* HgMg3S4 (No. 215): DFT (PBEsol) Hill-averaged shear modulus G_H 17.35 GPa, modulus of elasticity (Hill average) 47.33 GPa, elastic modulus C11 70.68 GPa, elastic modulus C12 51.77 GPa, elastic modulus C44 26.02 GPa
* Sc3Co6CdIn2 (C2/m): DFT (PBEsol) bulk modulus B_0 145 GPa
* Rb2Po (No. 139): DFT (r2SCAN) unit cell dimension a 6.178 angstrom, length of lattice vector c 8.734 angstrom, mass per unit volume 3.785 g/cm^3, average nearest-neighbour interatomic distance 3.783 angstrom, mean separation ⟨d⟩ between rubidium and its 4 closest neighbors 3.783 angstrom
* MoNbN (No. 129), +2% biaxial (001) strain at constant perpendicular cell length: DFT (r2SCAN) average nearest-neighbour interatomic distance 2.182 angstrom, minimum distance from N to its nearest neighbors 2.150 angstrom, largest N–ligand distance in the first coordination shell 2.283 angstrom
* VY2AsO8 (No. 119): LDA+U Hill-averaged shear modulus G_H 56.77 GPa, modulus of elasticity (Hill average) 151.3 GPa, elastic modulus C11 271.7 GPa, elastic modulus C12 52.58 GPa, elastic modulus C13 97.11 GPa, elastic modulus C33 342.2 GPa
* Pt4ZrHfMg2 (No. 123): SCAN (remark: doubtful: it includes the strain energy of another functional's geometry) formation enthalpy -1.20 eV atom⁻¹
* Ga2RhMg3 (No. 71), +2% strain along the [100] axis, no transverse cell relaxation: DFT (PBEsol) lowest zone-center optical phonon frequency (negative if imaginary) 78.34 cm-1
* MgSiSb2 (No. 33): DFT (PBEsol) average volume per atom 29.9 A^3/atom
* HgMg2O3 (No. 131): hybrid DFT (HSE06) (remark: doubtful) harmonic mean of the directional hole effective masses 1.061 m_e
* Sr3Na3AsSb2 (No. 189), at a pressure of 3 GPa: vdW-DF2 (remark: without LO-TO splitting) highest optical phonon frequency at Γ 205 cm-1
* Ag2Ba2SO3 (No. 69): hybrid DFT (HSE06) computed bandgap 0.00 eV
* RhLaP (No. 109), -0.8% uniaxial strain parallel to [110]: DFT (PBEsol) average volume per atom 19.9 A^3/atom
* RbBr2 (No. 139): optB88-vdW (remark: without LO-TO splitting) highest optical phonon frequency at Γ 205 cm-1
* BiVY2O8 (No. 119): DFT (PBEsol) computed minimum direct band gap 1.757 eV
* PdS2Cl6 (No. 2), at a pressure of 4 GPa: HSE06+D3 (remark: without LO-TO splitting) highest optical phonon frequency at Γ 541 cm-1
* In2NiZr6 (No. 189): hybrid DFT (HSE06) elastic modulus C33 187.4 GPa, elastic modulus C44 66.29 GPa, VRH Poisson's ratio 0.267, polycrystalline P-wave velocity 5.183 km/s, polycrystalline transverse sound velocity 2.924 km/s, Debye temperature Θ_D from the average sound velocity 347.9 K
* Pb5SnSi2 (No. 82): HSE12s computed bandgap 0.00 eV
* NbHfCN (No. 109): DFT (PBEsol) formation enthalpy -1.21 eV atom⁻¹
* Sc2As (No. 129): r2SCAN+rVV10 average volume per atom 19.6 A^3/atom
* IrTi3 (No. 71): DFT (r2SCAN) lowest zone-center optical phonon frequency (negative if imaginary) 150.1 cm-1
* AuHf3 (No. 223): hybrid DFT (HSE06) formation enthalpy -0.24 eV atom⁻¹
* Cd2Zn2SSe3 (Amm2): CAM-B3LYP (remark: without LO-TO splitting) highest optical phonon frequency at Γ 273 cm-1
* ZnRu2V (No. 123): DFT (PBEsol) Debye temperature Θ_D from the average sound velocity 428.6 K
* HgMg2STe2 (No. 44): MS2 formation enthalpy -0.75 eV atom⁻¹